Calculations on PtMoO5 in P21 with r2SCAN+rVV10 yield a magnetic moment per atom of 0.00 μB/atom. Calculations on trigonal yttrium iron zinc germanide YFeZnGe2 in P3m1, trigonal with r2SCAN yield a magnetic moment per atom of 0.00 μB/atom. Calculations on hexagonal lanthanum copper molybdenum oxide La4Cu3MoO12 in P6_3/mmc, hexagonal with r2SCAN+U (remark: the magnetic order is undecided) yield a magnetic moment per atom of 0.00 μB/atom. With r2SCAN, we obtain for monoclinic lithium titanium vanadium nitride Li2Ti2VN5 in C2/c, monoclinic a magnetic moment per atom of 0.00 μB/atom. With r2SCAN+U, we obtain for monoclinic SrCo2GeO6 in C2/c, monoclinic a magnetic moment per atom of 0.00 μB/atom. With HSEsol, we obtain for cubic francium silver indium chloride Fr2AgInCl6 in Fm-3m, cubic a magnetic moment per atom of 0.00 μB/atom. With r2SCAN+rVV10, we obtain for monoclinic ruthenium iridium selenide RuIrSe4 in P2_1/m, monoclinic a magnetic moment per atom of 0.00 μB/atom. Calculations on monoclinic Fe3(OH)9·H2O in P2_1, monoclinic with r2SCAN+U+rVV10 yield a magnetic moment per atom of 0.00 μB/atom. Calculations on tetragonal rubidium thorium titanium sulfide RbThTiS4 in P4/nmm, tetragonal with HSE06 yield a magnetic moment per atom of 0.00 μB/atom. With r2SCAN+rVV10, we obtain for tetragonal palladium gold molybdenum telluride Pd2Au2MoTe5 in P4/mmm, tetragonal a magnetic moment per atom of 0.21 μB/atom. With r2SCAN, we obtain for cubic sodium barium iridium oxide NaBa2IrO6 in Fm-3m, cubic a magnetic moment per atom of 0.00 μB/atom. With r2SCAN, we obtain for tetragonal Fe2SiO5 in I4_1/amd, tetragonal a magnetic moment per atom of 0.00 μB/atom. With r2SCAN, we obtain for tetragonal barium copper zirconium nitride Ba2CuZrN3 in P4mm, tetragonal a magnetic moment per atom of 0.00 μB/atom. Calculations on trigonal aluminum nitride Al5N4 in P-3m1, trigonal with r2SCAN yield a magnetic moment per atom of 0.00 μB/atom. Calculations on monoclinic francium iron chloride FrFe2Cl7 in Cm, monoclinic with r2SCAN+U yield a magnetic moment per atom of 0.00 μB/atom. With r2SCAN+rVV10, we obtain for monoclinic indium tin antimonide InSn3Sb in Cm, monoclinic a magnetic moment per atom of 0.00 μB/atom. Calculations on monoclinic yttrium manganese telluride YMnTe3 in P2/m, monoclinic with HSE06+D3 (remark: the magnetic order is undecided) yield a magnetic moment per atom of 0.00 μB/atom. With r2SCAN+rVV10, we obtain for CaGeP2 in I-42d a magnetic moment per atom of 0.00 μB/atom. Calculations on orthorhombic MgIr2Zn5 intermetallic in Pmm2, orthorhombic with r2SCAN yield a magnetic moment per atom of 0.00 μB/atom. With r2SCAN+U, we obtain for orthorhombic gallium titanium oxide GaTi3O6 in Pmn2_1, orthorhombic (remark: the magnetic order is undecided) a magnetic moment per atom of 0.01 μB/atom. With r2SCAN, we obtain for tetragonal ruthenium germanide Ru3Ge2 in I4/mmm, tetragonal a magnetic moment per atom of 0.00 μB/atom. Calculations on triclinic molybdenum cobalt palladium phosphide MoCoPd3P5 in P1, triclinic with r2SCAN+rVV10 yield a magnetic moment per atom of 0.00 μB/atom. Calculations on orthorhombic yttrium manganese aluminum boride YMn3AlB in Amm2, orthorhombic with r2SCAN yield a magnetic moment per atom of 0.00 μB/atom. Calculations on trigonal WNF in P3, trigonal with r2SCAN yield a magnetic moment per atom of 0.00 μB/atom. Calculations on orthorhombic MoCo3Ni3 intermetallic in Imm2, orthorhombic with r2SCAN yield a magnetic moment per atom of 1.00 μB/atom. Calculations on InGaO in P21/c with r2SCAN yield a magnetic moment per atom of 0.00 μB/atom. Calculations on rhombohedral bismuth oxide fluoride (BiOF) in R3, rhombohedral with r2SCAN yield a magnetic moment per atom of 0.00 μB/atom. Calculations on Ag2GaAlO4 in P2/c with r2SCAN yield a magnetic moment per atom of 0.00 μB/atom. With r2SCAN, we obtain for orthorhombic strontium niobium arsenide Sr3Nb2As4 in Pnma, orthorhombic a magnetic moment per atom of 0.00 μB/atom. Calculations on tetragonal GeSe3 in P4_3, tetragonal with r2SCAN yield a magnetic moment per atom of 0.00 μB/atom. With r2SCAN, we obtain for CeTiGe2 in P4/mmm a magnetic moment per atom of 0.00 μB/atom. Calculations on rhombohedral ZnGeO2 in R3m, rhombohedral with r2SCAN yield a magnetic moment per atom of 0.00 μB/atom.